{"formula": "CeHf6N9", "sg": "R-3", "xc": "DFT-HSE06", "electronic band gap at the HSE06 level [eV]": 1.12}